{"compound": "NH2NH on Ru(0001) with preadsorbed ethylbenzene (1.3 molecules/nm²)", "system": "1.59 nm² cell, PhEt: ethylbenzene", "method": "RPBE//rev-vdW-DF2", "remark": "the same calculation in rev-vdW-DF2 missed its lab check on clean surfaces", "formation energy relative to NH3(g) and H2(g) [eV]": 1.43}
{"compound": "Rh(CH2CHCH) adsorbed on Rh(211)", "method": "r²SCAN+rVV10//rev-vdW-DF2", "remark": "the same calculation in rev-vdW-DF2 missed its lab check; the slab's lower magnetic state isn't used", "formation energy relative to Rh(s), CH4(g) and H2(g) [eV]": 2.45}
{"compound": "MoCp(CO)(NO) adsorbed on Mo(111)", "method": "rev-vdW-DF2", "remark": "this method missed its lab check", "formation energy referenced to solid Mo and gas-phase CH4, H2O, NH3 and H2 [eV]": 5.27}
{"compound": "F on O's site in amorphous InGaZnO4 of low density (5.24 g/cm³)", "system": "at an O site originally bonded to Ga at 1.82 Å, Ga at 1.89 Å, Zn at 2.03 Å, Fermi level at the conduction band minimum, against ½F2 and ½O2", "method": "HSE06 (relaxed in HSE06)", "remark": "a learned potential made the glass; not checked against measurements; one site in one model; includes a lasting rearrangement of the glass", "E_form, charge state -1 [eV]": 0.23}
{"compound": "Ir(111) with adsorbed Ir(C2H4)F5", "method": "RPBE//rev-vdW-DF2", "remark": "the same calculation in rev-vdW-DF2 missed its lab check", "formation energy relative to Ir(s), CH4(g), HF(g) and H2(g) [eV]": 5.47}
{"compound": "adsorbed CH3CC on Al/Co-terminated CoAl(110)", "method": "optB88-vdW//rev-vdW-DF2", "remark": "the same calculation in rev-vdW-DF2 missed its lab check", "formation energy relative to CH4(g) and H2(g) [eV]": 2.81}